When the gas-phase DEA channel C2H3 + e⁻ → CH2 + CH⁻ (parent molecule: vinyl radical) is calculated with ωB97M-V//ωB97X-D3(BJ) (remark: not checked against measurements), the thermodynamic threshold (T = 0 K) is 5.81 eV.

We ran DFT-r2SCAN on L12 Al3Li(111) with one adsorbed N atom per cell (111 Å² surface cell) (remark: not checked against measurements) and found that its k∥-conserving fraction of electron reflection is 0.58 and its fraction of electrons reflected into a different band is 0.37.

When the reaction PH3(g) → PH2* + H* (dissociative adsorption) at two bonded surface atoms (bare Si and bare Si) on H-terminated Si(110) except at the reaction site (1.25 nm² cell) is calculated with HSE06-D3(BJ)//r²SCAN+rVV10 (remark: r2SCAN+rVV10 missed its lab check on barriers), the activation energy with respect to the adsorbed reactant is 0.67 eV, the apparent activation energy (TS relative to the separated reactants) is -0.57 eV and the barrier for the reverse reaction is 1.93 eV.

We ran B3LYP-D4/C-PCM on the third transition state in the aqueous cleavage of the Si-N bond of Si(NH2)3-NHSiH3 (a cluster model of silicon nitride) by water (helped by H2SO4) (3 further explicit waters, etchant at 1 mol/L, its parts already together, associative path; at this point: H transfer) and found that its interatomic distance r(Si-N) for the bond to the departing group is 1.727 Å and its imaginary frequency magnitude is 182 cm⁻¹.